First-principles data

| crystal | case | functional | remark | core-level Ni 2p3/2 binding energy (from the Fermi level, calibrated to one measured line) [eV] | core-level Ni 2p3/2 binding-energy shift (relative to the substrate's own line) [eV] |
|---|---|---|---|---|---|
| bare NiAl(110) | surface Ni atom (bonded to 6 Al and 4 Ni, and to C of the adsorbate; level with the adsorbate-free surface's top heavy atom; one of 2 alike) beside intact adsorbed W(CO)6, coverage 1.08 per nm² | PBEsol ΔSCF on r2SCAN+rVV10 geometries | its lab check passed, but had no case like this; at best metastable, as a reacted form is lower | 853.53 | 0.66 |